Computed values

Compound	Space group	System	Theory	Lattice thermal conductivity [W/(m K)]	Isotopically pure lattice thermal conductivity [W/(m K)]	Lattice thermal conductivity in 100 nm grains [W/(m K)]	Lattice thermal diffusivity [mm²/s]	Isochoric heat capacity [MJ/(m³ K)]	Heat capacity weighted anharmonic linewidth percent of frequency
KYS$_2$	R$\bar{3}$m	at 600 K	r2SCAN+rVV10	2.7	2.7	2.3	1.7	1.60	2.8